Formula  System  Functional  Remark  QCC C_Q for Zn-67 [MHz]  Electric field gradient asymmetry parameter
amorphous multicomponent oxide with In, Ga and Zn cations in a mole ratio of 3:1:2  Zn atom (bonded to 5 O; 3.50 Å from the defect) at an O vacancy holding one H (charge +1; as H on metal; the missing O was bonded to 2 In and 1 Ga; nearest metals In at 2.0 Å, In at 2.4 Å, Ga at 2.4 Å, Ga at 3.2 Å and Zn at 3.5 Å)  r²SCAN  such values missed their lab check; a learned potential made the glass  21.2  0.73